First-principles data

Task: estimate the r2SCAN meta-GGA result for Ca₂Ir₂Mg (space group C2/c, no. 15).
Answer: calculated Eg 0.00 eV

Task: estimate the r2SCAN meta-GGA result for BaF₈H₆ (space group P6̄2c, no. 190).
Answer: mean Bader atomic volume of barium 23.1 Å^3, mean Bader atomic volume of hydrogen 0.9 Å^3 and mean Bader atomic volume of fluorine 16.3 Å^3

Task: estimate the r²SCAN+U result for CoNiO₆Pu (space group P3̄1c, no. 163).
Answer: E_form -1.65 eV atom⁻¹

Q: What does r²SCAN+rVV10 give for Sr2Rh3CuBi4 (space group P-4m2)?
A: The interband contribution to ε2 at 3 eV is 6.7 and the interband contribution to ε2 at 5 eV is 8.5.